Simulation summary

With RPBE against the same mixture, we obtain for TlLu(PO4)2 (space group C2/m) (compare: mixture) an energy in RPBE above the mixture of its competing phases of 11 meV per atom.

With RPBE against the same mixture, we obtain for Pt₄Ru₄Sb (space group Cmmm) (compare: mixture) an energy in RPBE above the mixture of its competing phases of 36 meV per atom.

Calculations on PH₅F₂ (space group P4̄2₁m) (compare: mixture) with RPBE against the same mixture yield an energy in RPBE above the mixture of its competing phases of 48 meV per atom.

With RPBE against the same mixture, we obtain for AuAsTe (space group P212121) (compare: mixture) an energy in RPBE above the mixture of its competing phases of 53 meV per atom.

With RPBE against the same mixture, we obtain for Nb₂Ti₄Mg₃N₉ (space group I4₁/a) (compare: mixture) an energy in RPBE above the mixture of its competing phases of 44 meV per atom.

Calculations on Mg3B4O9 (space group C2/c) (compare: mixture) with RPBE against the same mixture yield an energy in RPBE above the mixture of its competing phases of 45 meV per atom.

Calculations on Na₂Si₃O₇ (space group C2/c) (compare: mixture) with RPBE against the same mixture yield an energy in RPBE above the mixture of its competing phases of 131 meV per atom.

With RPBE against the same mixture, we obtain for Cu₃NaS₂ (space group P4̄2m) (compare: mixture) an energy in RPBE above the mixture of its competing phases of 12 meV per atom.

With RPBE against the same mixture, we obtain for Hf7O8N4 (space group P1) (compare: mixture) an energy in RPBE above the mixture of its competing phases of 36 meV per atom.

With RPBE against the same mixture, we obtain for LiCu3O4 (space group Pm-3n) (compare: mixture) an energy in RPBE above the mixture of its competing phases of 35 meV per atom.

Calculations on Li₄RbF₅ (space group I4₁/amd) (compare: mixture) with RPBE against the same mixture yield an energy in RPBE above the mixture of its competing phases of 33 meV per atom.

Calculations on Ti2MoSi6 (space group C222) (compare: mixture) with RPBE against the same mixture yield an energy in RPBE above the mixture of its competing phases of -1 meV per atom.

With RPBE against the same mixture, we obtain for YB₁₂ (space group Fm3̄m) (compare: mixture) an energy in RPBE above the mixture of its competing phases of -19 meV per atom.

With RPBE against the same mixture, we obtain for UOI (space group P4/nmm) (compare: mixture) an energy in RPBE above the mixture of its competing phases of 2 meV per atom.

With RPBE against the same mixture, we obtain for Ni₂Zr₂Mg (space group P4/mbm) (compare: mixture) an energy in RPBE above the mixture of its competing phases of -11 meV per atom.

With RPBE against the same mixture, we obtain for Pd3PbBiS2 (space group R-3m) (compare: mixture) an energy in RPBE above the mixture of its competing phases of 20 meV per atom.

Calculations on Al₃Sc₃Fe₂O₁₂ (space group Ia3̄d) (compare: mixture) with RPBE against the same mixture yield an energy in RPBE above the mixture of its competing phases of 97 meV per atom.

Calculations on WC-type MoC (compare: mixture) with RPBE against the same mixture yield an energy in RPBE above the mixture of its competing phases of 4 meV per atom.

Calculations on PtThGe (space group P6₃mc) (compare: mixture) with RPBE against the same mixture yield an energy in RPBE above the mixture of its competing phases of -80 meV per atom.

With RPBE against the same mixture, we obtain for SiPN₃ (space group Cc) (compare: mixture) an energy in RPBE above the mixture of its competing phases of 13 meV per atom.

With RPBE against the same mixture, we obtain for Pt2SnSi (space group Pmn21) (compare: mixture) an energy in RPBE above the mixture of its competing phases of 49 meV per atom.

Calculations on Ir₃Zr₅Hf (space group Fmmm) (compare: mixture) with RPBE against the same mixture yield an energy in RPBE above the mixture of its competing phases of 28 meV per atom.

Calculations on V₂B₂C (space group R3̄m) (compare: mixture) with RPBE against the same mixture yield an energy in RPBE above the mixture of its competing phases of 112 meV per atom.

With RPBE against the same mixture, we obtain for CoLi₄O₄ (space group Cmcm) (compare: mixture) an energy in RPBE above the mixture of its competing phases of 28 meV per atom.

Calculations on Na3InThO5 (space group Cm) (compare: mixture) with RPBE against the same mixture yield an energy in RPBE above the mixture of its competing phases of 60 meV per atom.

Calculations on BaAg₂C₄N₄ (space group I4/mmm) (compare: mixture) with RPBE against the same mixture yield an energy in RPBE above the mixture of its competing phases of 236 meV per atom.

With RPBE against the same mixture, we obtain for L21 GaNi₂Sc (compare: mixture) an energy in RPBE above the mixture of its competing phases of 19 meV per atom.

With RPBE against the same mixture, we obtain for LiLuGe2O6 (space group P-31c) (compare: mixture) an energy in RPBE above the mixture of its competing phases of 30 meV per atom.

Calculations on In₂NaPS₂ (space group I4̄m2) (compare: mixture) with RPBE against the same mixture yield an energy in RPBE above the mixture of its competing phases of -10 meV per atom.

With RPBE against the same mixture, we obtain for BeNdRbO₃ (space group P6₃/mmc) (compare: mixture) an energy in RPBE above the mixture of its competing phases of 58 meV per atom.

Calculations on KMoO3 (space group Pm-3m) (compare: mixture) with RPBE against the same mixture yield an energy in RPBE above the mixture of its competing phases of 133 meV per atom.

Calculations on La₂H₃Se (space group P3̄m1) (compare: mixture) with RPBE against the same mixture yield an energy in RPBE above the mixture of its competing phases of 61 meV per atom.